Calculated properties

InGaSeTe (R3m) was studied in LDA, where its softest optical mode frequency at q = 0 (negative if unstable) equals 43.33 cm⁻¹.
Within PBE, ZnSiN2 (P3m1) is found to have a softest optical mode frequency at q = 0 (negative if unstable) of 164.9 cm⁻¹.
RbLi4La (P6/mmm) was studied in PET-OMat-S (machine-learned potential), where its softest optical mode frequency at q = 0 (negative if unstable) equals 39.88 cm⁻¹.
Within PBE, RbKH2 (R-3m) is found to have a softest optical mode frequency at q = 0 (negative if unstable) of 64.90 cm⁻¹.
BiSbSTe2 (No. 6) was studied in PET-OMat-S (machine-learned potential), where its softest optical mode frequency at q = 0 (negative if unstable) equals 31.94 cm⁻¹.
Within rev-vdW-DF2, TaSnS2Se2 (No. 6) is found to have a softest optical mode frequency at q = 0 (negative if unstable) of 47.70 cm⁻¹.
Within MACE-MPA-0 (machine-learned potential), PdNiGe2 (P21/m) is found to have a softest optical mode frequency at q = 0 (negative if unstable) of 81.98 cm⁻¹.
Within PET-OMAD-S (machine-learned potential), Li4Ag2PbBi (No. 160) is found to have a softest optical mode frequency at q = 0 (negative if unstable) of 34.43 cm⁻¹.
Within PET-OMat-S (machine-learned potential), TiNbRu2 (P4/mmm) is found to have a softest optical mode frequency at q = 0 (negative if unstable) of 136.0 cm⁻¹.
TaVN2 (No. 187) was studied in PBE, where its softest optical mode frequency at q = 0 (negative if unstable) equals 218.2 cm⁻¹.
ordered Ga0.4Al0.6P0.6As0.4 (No. 44) was studied in PET-MAD-S 1.6 (machine-learned potential), where its softest optical mode frequency at q = 0 (negative if unstable) equals 80.35 cm⁻¹.
Within r²SCAN, ScZnAlO4 (No. 160) is found to have a softest optical mode frequency at q = 0 (negative if unstable) of 112.0 cm⁻¹.
Hf2V2CN3 (No. 12) was studied in PET-MAD-S 1.6 (machine-learned potential), where its softest optical mode frequency at q = 0 (negative if unstable) equals 115.2 cm⁻¹.
SnGe4C (No. 156) was studied in PET-MAD-S 1.6 (machine-learned potential), where its softest optical mode frequency at q = 0 (negative if unstable) equals 44.96 cm⁻¹.
Within MACE-MPA-0+D3(BJ) (machine-learned potential), Sr2HfZrO6 (I4/m) is found to have a softest optical mode frequency at q = 0 (negative if unstable) of -84.37 cm⁻¹.
Within PET-MAD-S 1.6 (machine-learned potential), TaNbN (No. 156) is found to have a softest optical mode frequency at q = 0 (negative if unstable) of 53.93 cm⁻¹.
Si3Ge2Sn (No. 44) was studied in PBE, where its softest optical mode frequency at q = 0 (negative if unstable) equals 63.28 cm⁻¹.
FePt2Ni4 (No. 166) was studied in EAM (force field), where its softest optical mode frequency at q = 0 (negative if unstable) equals 36.92 cm⁻¹.
ordered Mg0.5Zn0.5Se (No. 186) was studied in PBE, where its softest optical mode frequency at q = 0 (negative if unstable) equals 32.27 cm⁻¹, its relative permittivity ε_r (electronic contribution, averaged over directions) equals 5.898 and its directionally averaged long-wavelength refractive index equals 2.429.
Ta2GeTe (Imm2) was studied in PET-OMat-S (machine-learned potential), where its softest optical mode frequency at q = 0 (negative if unstable) equals 98.46 cm⁻¹.
Within PBE, Hf3CN2 (No. 164) is found to have a softest optical mode frequency at q = 0 (negative if unstable) of 99.02 cm⁻¹.
Within SevenNet-0 (machine-learned potential), Ru2CoAl3 (Cmmm) is found to have a softest optical mode frequency at q = 0 (negative if unstable) of 84.90 cm⁻¹.
TiMo6 (No. 12) was studied in PET-OMat-S (machine-learned potential), where its softest optical mode frequency at q = 0 (negative if unstable) equals 114.8 cm⁻¹.
Within PBEsol, ordered PbS0.8Se0.2 (No. 166) is found to have a softest optical mode frequency at q = 0 (negative if unstable) of 33.43 cm⁻¹.
Within PET-OMat-S (machine-learned potential), ZrFePdSi2 (No. 119) is found to have a softest optical mode frequency at q = 0 (negative if unstable) of 124.8 cm⁻¹.
Ga2AlPAs2 (No. 156) was studied in PBEsol, where its softest optical mode frequency at q = 0 (negative if unstable) equals 55.92 cm⁻¹.
HfTiC2 (P4/mmm) was studied in PBEsol, where its softest optical mode frequency at q = 0 (negative if unstable) equals 226.2 cm⁻¹.
Within PET-OMAD-S (machine-learned potential), IrAgSi2 (No. 31) is found to have a softest optical mode frequency at q = 0 (negative if unstable) of 76.76 cm⁻¹.
Within LDA, CoAg (No. 187) is found to have a softest optical mode frequency at q = 0 (negative if unstable) of 105.6 cm⁻¹.
Within PBEsol, WSiC2 (P63mc) is found to have a softest optical mode frequency at q = 0 (negative if unstable) of 48.98 cm⁻¹.
ZnSnBi2 (No. 160) was studied in PBEsol, where its softest optical mode frequency at q = 0 (negative if unstable) equals 24.40 cm⁻¹.
Within MACE-MPA-0 (machine-learned potential), Pd4Ni2Si3 (No. 38) is found to have a softest optical mode frequency at q = 0 (negative if unstable) of 75.80 cm⁻¹.